Task: estimate the HSE result for a Ga dangling bond (backed by three N) with added SH near the interface of Al2O3 on Al0.25Ga0.75N(0001) (0.8 Å into the Al0.25Ga0.75N from interface 1, the Ga face, (0001), of Al0.25Ga0.75N against Al2O3) (remark: one site in one model; the site was built around H, so may be tight; a lower structure may be missing; the passivant also bonds to other atoms; a nearby site is lower; a lower state of another sort isn't counted; its depth differs with its charge; not checked against measurements).
Answer: binding energy (positive if bound) relative to a free SH radical, Fermi level at the VBM of Al0.25Ga0.75N 0.79 eV

Q: What does HISS give for a Ga dangling bond (backed by three N) with added SH near the interface of Si3N4 on the polar faces of GaN (0.6 Å into the GaN from interface 1, the Ga face, (0001), of GaN against Si3N4) (remark: one site in one model; the site was built around H, so may be tight; a lower structure may be missing; the passivant also bonds to other atoms; a nearby site is lower; a lower state of another sort isn't counted; the defect moves or rebonds away from this site; its depth differs with its charge; not checked against measurements)?
A: The SH binding energy (positive = bound) vs. the free radical, charge state 0 before and after is 2.58 eV and the E_bind (gas-phase SH radical reference, >0 = bound), EF at midgap of GaN is 1.48 eV.

Q: What does HSE give for a Si dangling bond (backed by one Ge, one O and one Si) with added SH near the interface of HfO2/SiO2 on Si0.5Ge0.5(001) strained to Si (0.6 Å inside Si0.5Ge0.5 from interface 1, the top Si0.5Ge0.5 (001) surface capped by SiO2) (remark: one site in one model; the site was built around H, so may be tight; a lower structure may be missing; not checked against measurements)?
A: The SH binding energy (positive = bound) vs. the free radical, charge state 0 before and after is 2.76 eV, the binding energy (positive if bound) relative to a free SH radical, Fermi level at the VBM of Si0.5Ge0.5 is 2.76 eV, the E_bind (gas-phase SH radical reference, >0 = bound), EF at midgap of Si0.5Ge0.5 is 2.76 eV and the ΔEb (positive if bound) relative to a free SH radical for EF = E_CBM(Si0.5Ge0.5) is 2.76 eV.